First-principles data

InGaZnO4 (P2/m), interstitial F, Ga and Zn ordered in rows, charge -1, Cs symmetry, local vibrational mode: the highest of 3, mostly of atoms other than the defect's F / r2SCAN (remark: its lab check passed, but had no case like this) / harmonic vibrational frequency: 752 cm⁻¹
gas-phase reaction CH3NC(CH3)NCH2 → CH3NCCH2 + CH2NH / r2SCAN-D4//PBE0-D3(BJ) (remark: the same calculation in ωB97M-V missed its lab check on main-group barriers) / enthalpy barrier at 298 K for one step: 276.0 kJ/mol
gaseous Ta(SH), name: (sulfanyl)tantalum / CCSD(T)//ωB97X-D3(BJ) (remark: not checked against measurements; spin-contaminated) / vertical detachment energy of the anion: 1.15 eV
aqueous-phase ligand substitution [Cu(H2O)6]²⁺ + HS⁻ → [Cu(HS)(H2O)4]⁺ + 2 H2O, ligand, in any protonation state: sulfide / ωB97M-V/C-PCM//B3LYP-D4 with no outer waters (remark: the same calculation in ωB97M-V/SMD missed its lab check) / binding constant expressed as log10 K at 25 °C: 14.3
single gas-phase pair of neutral Ne and Rh atoms, lowest electronic state found, relative to the separate atoms / scalar-relativistic LDA (remark: not checked against measurements) / interaction energy at a separation of 0.5 Å: 885.7 eV / interaction energy at a separation of 0.6 Å: 482.6 eV / interaction energy at a separation of 0.7 Å: 279.1 eV / interaction energy at a separation of 0.8 Å: 170.2 eV / interaction energy at a separation of 0.9 Å: 107.0 eV / interaction energy at a separation of 1 Å: 67.78 eV
gaseous IrCl2(OH), name: dichloro(hydroxo)iridium / r2SCAN-D4//ωB97X-D3(BJ) (remark: not checked against measurements; a ground state's spin is unsure) / IE_v: 8.84 eV / first adiabatic ionization energy: 8.74 eV / electron affinity at the fixed neutral geometry: 1.97 eV / electron affinity (adiabatic): 2.74 eV
HfAl3 (I4/mmm, no. 139), missing Hf atom, D022 structure / r2SCAN + dilute-defect thermodynamics (remark: this method missed its lab check on diffusion in compounds) / apparent activation energy of defect formation at 300 °C in the perfectly stoichiometric compound: 2.19 eV / E_f^eff (300 °C, 0.2 at.% excess Al): 0.45 eV / E_f^eff (300 °C, 0.2 at.% excess Hf): 2.91 eV
wurtzite GaN with Lu on 8.33% of the cation sites, (0001) film at -1% biaxial strain, one quasi-random Ga44Lu4N48 cell / r2SCAN+rVV10 (remark: not checked against measurements) / thickness-extensional coupling factor squared, k_t²: 2.0 %
GaN (P63mc), recoiling Ga atom, wurtzite structure, bonded to 4 N, 192-atom cell at 0 K, kicked about 3° off the line of one of its bonds, away from that neighbour, 67° from pointing at a bonded neighbour, 72° from the c axis, on a line that passes 1.3 Å from the Ga atom 4.3 Å ahead / r2SCAN molecular dynamics (remark: not checked against measurements) / displacement threshold T_d for residual damage of any type: 23.7 eV / displacement threshold energy E_d for creating a Frenkel pair of any atom: 23.7 eV
H interstitial near the interface of pseudomorphic Al0.25Ga0.75N with GaN(0001), 0.1 Å into the Al0.25Ga0.75N from interface 2, the N face, (000-1), of GaN against Al0.25Ga0.75N, bonded to 1 Ga + 1 N at charge +1, bonded to 1 Al + 2 Ga at charge -1 / HSE06 (remark: one site in one model; a metastable level; this method missed its lab check) / ε_vert(0→-1) − E_VBM(GaN): 3.04 eV / relaxation energy after the vertical transition from charge 0 to -1: 1.14 eV / ε_vert(-1→0) − E_VBM(GaN): 0.94 eV / relaxation energy after the vertical transition from charge -1 to 0: 0.96 eV / mass-weighted displacement ΔQ between charge states 0 and -1: 2.0 amu^½ Å
H transfer from adsorbed Mo(N(CH3)2)4 to the surface to form Mo(CH3NCH2)(N(CH3)2)3* + H* on Mo(110) already covered with 9.1 C atoms/nm², 1.75 nm² cell / optB88-vdW//rev-vdW-DF2 (remark: the same calculation in rev-vdW-DF2 missed its lab check on clean surfaces' barriers; the surface itself rearranges; the layer rearranges into a lower form than its reference; the layer has a lower arrangement that the search missed; counts from the reactant's rearranged layer; may include a further rebuilding of the surface) / E_TS − E(separately adsorbed products): 1.61 eV
bare C54-TiSi2(001), tricarbonyl(trimethylenemethane)ruthenium adsorbed on a full inhibitor layer of acetic acid (bound by AcOH → C2H3O2* + H*; 3.2 per nm²), less one molecule per cell,, 1.57 nm² cell / optB88-vdW//r2SCAN+rVV10 (remark: not checked against measurements; its electronic state is in doubt; the slab has a lower form) / non-dissociative adsorption energy (negative if bound): -0.85 eV
gaseous AlCl(OtBu)⁻, singlet, anion of: (tert-butoxo)chloroaluminium / ωB97X-D3(BJ) / zero-point energy: 3.452 eV
p(2×2) buckled-dimer reconstruction of clean Si(100), band of the antisymmetric C-H stretch of CH3 bonded to Si (6 modes per cell) at the reacting site after the step SiMe3(NMe2) → SiMe3* + NMe2*, 1.2 nm² cell / r2SCAN+rVV10 (remark: not checked against measurements; this method's intensities are noisy on Si and Ge, and weak ones by twofold or more; the product may have lower forms) / IR intensity per cell with the field normal to the surface: 12 km/mol
1T-RhTe2 (P-3m1) / RPBE + Boltzmann transport with electron-phonon scattering (remark: the same calculation in r2SCAN missed its lab check on Hall coefficients for a constant mean free path; without dispersion, so weakly bound layers or chains may lie too far apart) / weak-field ordinary Hall coefficient at 295 K with the magnetic field along the a axis: 0.580 ×10⁻¹⁰ m³/C / initial slope dρ_H/dB of the ordinary Hall resistivity at 295 K for B ∥ c (negative if electron-like): 0.892 ×10⁻¹⁰ m³/C / directional mean of the ordinary Hall coefficient for ω_cτ ≪ 1 at 295 K (R_H < 0 for electrons): 0.684 ×10⁻¹⁰ m³/C / 295 K Hall mobility calculated from directional means (phonon scattering only): 1.5 cm2/V·s
α-Al2O3(0001)-supported Zn_4 cluster (bare support), lowest form found, unreacted with the surface / HSE06+D3(BJ)//r2SCAN+rVV10 (remark: the same calculation in r2SCAN+rVV10 missed its lab check; the program warned about an electronic state) / average adatom–adatom binding energy per atom of the cluster, isolated-adatom reference (positive = attractive): 0.41 eV
AlN(0001) with 0.75 ML NH2 + 0.25 ML NH3 on the surface Al atoms, reaction N-H* + Ru(PhEt)(Et-chd) → N-Ru(PhEt)(Et-chd·H)* (Ru(PhEt)(Et-chd) = (1-ethyl-1,4-cyclohexadiene)(ethylbenzene)ruthenium), 1.00 nm² cell / r2SCAN+rVV10 (remark: this method missed its lab check on barriers; a lower path may exist; crowded by its periodic images; the polar slab has an unscreened field) / energy barrier with respect to the adsorbed state: 2.74 eV
amorphous SiO2 with a surface Si-CH3 density of 4.1 nm⁻², surface O atom (bonded to 2 Si; 2.8 Å below the adsorbate-free surface's top heavy atom) beside reacted Cl2 (split into CH3Cl (with CH3 from the slab, with no bond to the surface) and Cl (on Si)), coverage 0.69 per nm² / r2SCAN on r2SCAN+rVV10 geometries (remark: one small patch, and a learned potential made the glass; other products may be lower) / Q_Bader of O (ground state): -1.63 e / q_Bader(O) with the core hole (hole charge included): -0.90 e
a-Ga2O3, Ga atom (bonded to 4 O at 1.81 to 1.88 Å), defect-free, quenched sample 4 / r2SCAN with semicore states (remark: such values missed their lab check; a learned potential made the glass) / ⁷¹Ga quadrupolar coupling constant C_Q: -21.9 MHz
Ru(CH2C(CH)CH2)(cymene) adsorbed on Ru(0001), cymene: p-cymene / optB88-vdW//rev-vdW-DF2 (remark: the same calculation in rev-vdW-DF2 missed its lab check) / formation energy, ΔE_form, using solid Ru, CH4 gas and H2 gas as references: 10.26 eV
AlSb (F-43m), B on Sb's site / DD-RSH-CAM / minimum B–Al interatomic distance in charge state -2: 2.13 angstrom / displacement of B from the lattice site in charge state -2: 0.03 angstrom
Rh(acac)(CO)2 adsorbed on Rh(111) precovered with 10.2 Si per nm², 1.57 nm² cell, acac: acetylacetonate / optB88-vdW//rev-vdW-DF2 (remark: the same calculation in rev-vdW-DF2 missed its lab check on clean surfaces; it binds differently on the clean surface) / ΔE_ads relative to the clean surface (positive = weaker adsorption): 0.24 eV
amorphous 1:1:4 indium-gallium-zinc oxide, In atom (with a share of the trapped electrons; neighbours O at 2.06, 2.21, 2.29 and 2.31 Å; nearest metal Zn at 2.61 Å; 2.68 Å from the defect) at interstitial H (charge -1; as a hydroxyl; nearest metals Zn at 2.4 Å, Zn at 2.6 Å, Zn at 2.6 Å, Ga at 2.7 Å and In at 2.7 Å) / LAK ΔSCF on r2SCAN geometries (remark: not checked against measurements; a learned potential made the glass; the structure isn't a minimum in HSE06; it may ionize in a larger cell; metals trap two of the electrons, and in HSE06 such forms are almost never as stable as charge +1; without the cell's charged background, about 0.2 eV higher per unit of positive charge) / indium 3d core-level binding energy minus its mean value in the film without defects: -0.84 eV
amorphous MoO3 with an OH density of 4.1 nm⁻², as a model of native Mo oxide, tetrakis(dimethylamido)hafnium adsorbed on a full inhibitor layer of butanethiol (bound by BuSH + OH* → C4H9S* + H2O; 4.1 per nm²), less one molecule per cell,, 1.46 nm² cell, gas at 10 Pa / transition-state theory on r2SCAN+rVV10 (remark: not checked against measurements; one patch of a glass that a learned potential made; with estimated vibrations) / log10 of the equilibrium fractional coverage by the intact molecule at 250 °C, ignoring reactions: -6.7